Simulation summary

When the reaction Si-O + H2O → Si-OH + H-O of one molecule with one Si-O bond in organosilicate glass (SiCOH) with two methyl groups to three Si (modelled as Si27C18O45H54) (at one 1.61 Å bond picked as typical, with the attacked Si bonded to 4 O, and the leaving O to 2 Si at an angle of 145° to the bond, with the molecule beside it, before it reacts) is calculated with r2SCAN+rVV10 (remark: the glass is a bond-switching model), the leaving-group distance d(Si–O_lg) at the attacked Si is 1.61 Å, the distance from the molecule-derived O to the attacked Si site is 3.84 Å, the separation between the incoming molecule's O and the transferred H is 0.97 Å and the leaving O–transferred H separation is 4.14 Å.
We ran r2SCAN+rVV10 on the reaction Si-O + H2 → Si-H + H-O of one molecule with one Si-O bond in SiO2 with an amorphous structure (at one 1.64 Å bond picked for a low product, with the attacked Si bonded to 4 O, and the leaving O to 2 Si at an angle of 157° to the bond, with the molecule beside it, before it reacts) (remark: a learned potential made the glass) and found that its leaving-group distance d(Si–O_lg) at the attacked Si is 1.64 Å, its Si···H separation of the attacked centre and the guest molecule's attacking atom is 2.85 Å, its internuclear distance r between the attacking and transferred H atoms of the molecule is 0.74 Å and its leaving O–transferred H separation is 3.17 Å.